Computed values

HSE06 ΔSCF on r²SCAN+rVV10 geometries gives a B atom (bonded to 3 H, and to O of the surface) of intact adsorbed BH3 on clean (0001)-oriented α-Al2O3 surface (coverage = 0.73/nm2) (remark: its lab check passed, but had no case like this) a BE(B 1s) relative to E_vac of the surface prior to adsorption (single-line experimental calibration) of 194.59 eV.